With PBEsol, we obtain for InYAl2N4 [P-42m] an electron effective mass of 0.21 electron masses.
With GFN1-xTB (tight binding), we obtain for Pb4TeSe3 [Pm-3m] a lowest optical phonon at the zone centre (negative if imaginary) of -60.97 cm⁻¹.